DFT results

substrate-free ultrathin HfO₂ film (polar orthorhombic Pmn21 parent phase, (010) orientation, 8 cation layers), indices in the a, b, c = 3.4, 5.1, 3.8 Å setting, adsorbate-free by r2SCAN+rVV10 (remark: the same calculation in HSE06 missed its lab check; it may have no barrier to the lower form; only metastable; the k-mesh can miss a band edge) => ionisation potential from the bulk valence band maximum averaged over the two faces 8.39 eV
amorphous multicomponent oxide with In, Ga and Zn cations in a mole ratio of 4:2:3, In atom (bonded to 6 O; 3.61 Å from the defect) at interstitial H (charge -1; as a hydroxyl; nearest metals Zn at 2.4 Å, Zn at 2.6 Å, Ga at 2.7 Å, In at 2.8 Å and In at 2.8 Å) by HSE06 on r2SCAN geometries (remark: such values missed their lab check, which had only other elements; a learned potential made the glass; metals trap two of the electrons, and in HSE06 such forms are almost never as stable as charge +1; the sign means little, as η is near 1) => quadrupole coupling constant C_Q of ¹¹⁵In 193 MHz